Calculated properties

Crystal  Space group  Case  Method  Result
tetragonal BaPdPtAs2  I4/mmm, tetragonal  -  r2SCAN meta-GGA  resistivity–mean free path product along the worst axis 66.2 ×10⁻¹⁶ Ω m²
tetragonal CaNi12  I4/mmm, tetragonal  -  r2SCAN meta-GGA  bulk modulus B 164 GPa
monoclinic ErAcPdSe3  P2_1/m, monoclinic  -  r2SCAN+rVV10  electron effective mass in a direction tilted 7 degrees from the a axis 0.28 m₀; electron effective mass along b 0.34 m₀; electron m* at 7° relative to the a–b plane normal 2.6 m₀
Co2Ni5Rh5  C2/m  -  r2SCAN meta-GGA  volume 12.2 Å³ per atom
rhombohedral Li3PdSc3O8  R-3m, rhombohedral  -  r2SCAN meta-GGA  4d-projected electron count per Pd site in the occupied bands 7.9; band center ε_4d − E_VBM of occupied Pd states -3.43 eV; 3d-projected electron count per Sc site in the occupied bands 1.2; band center ε_3d − E_VBM of occupied Sc states -2.68 eV; 2p-projected electron count per O site in the occupied bands 5.0; band center ε_2p − E_VBM of occupied O states -2.19 eV
monoclinic CuV2(P2O7)2  P2_1/c, monoclinic  -  r2SCAN+U  m_e* (DOS) 11 m₀; effective density of states at the conduction band edge at 300 K 9.5e+20 cm^-3; energy separation to the next conduction band of the same spin 0.00 eV; energy distance to the bottom of the conduction band of opposite spin 2.12 eV; effective mass of a hole (m*_h) 5.6 m₀; hole DOS effective mass 3.5 m₀
Tl2Ba2O5  Pnma  -  r2SCAN meta-GGA  m_e* (DOS) 1.8 m₀; effective density of states at the conduction band edge at 300 K 6.1e+19 cm^-3; ΔE to next CB 0.13 eV; effective mass of a hole (m*_h) 0.64 m₀; hole DOS effective mass 0.65 m₀; VB effective density of states at 300 K 1.3e+19 cm^-3
tetragonal Sc3RuPd2  P4/mmm, tetragonal  99Ru Mössbauer spectroscopy  r2SCAN meta-GGA  Ru isomer shift relative to Ru metal -0.08 mm/s; quadrupolar coupling constant at the Ru nucleus 0.45 mm/s; main component V_zz of the EFG tensor at Ru 5.75 ×10²¹ V/m²; EFG asymmetry (Ru) 0.00
EuMgCdAs2  P3m1  -  r2SCAN meta-GGA  ε_1 at 633 nm 11; optical dielectric constant (imaginary part, 633 nm) 3.0
orthorhombic Mn3Ni4Ge4  Immm, orthorhombic  -  r2SCAN meta-GGA  spontaneous magnetization 0.89 T; degree of spin polarisation at the Fermi energy -22 %
Th2Al2C3  Pnnm  -  r2SCAN meta-GGA  elastic stiffness C11 292 GPa; elastic stiffness C12 74.2 GPa; elastic stiffness C13 73.7 GPa; elastic stiffness C22 300 GPa; elastic stiffness C23 79.7 GPa; elastic stiffness C33 294 GPa
trigonal Y2ZnGa3  P3m1, trigonal  -  r2SCAN meta-GGA  volume 20.1 Å³ per atom
BaCdNiF6  P-31c  -  r2SCAN+U  total magnetic moment per atom 0.22 μB per atom
orthorhombic CaLaRhGa  Amm2, orthorhombic  -  r2SCAN meta-GGA  width of the hyperbolic frequency range 0.00 eV; avg. Im ε_inter for λ from 800 to 2500 nm 39
tetragonal Ba2CaS2I2  I4/mmm, tetragonal  -  r2SCAN+rVV10  m_e* (DOS) 1.2 m₀; effective density of states at the conduction band edge at 300 K 3.1e+19 cm^-3; ΔE to next CB 0.00 eV; effective mass of a hole (m*_h) 0.89 m₀; hole DOS effective mass 2.8 m₀; VB effective density of states at 300 K 1.2e+20 cm^-3
trigonal YMgZn2Ga2  P-3m1, trigonal  -  r2SCAN meta-GGA  formation energy per atom -0.45 eV per atom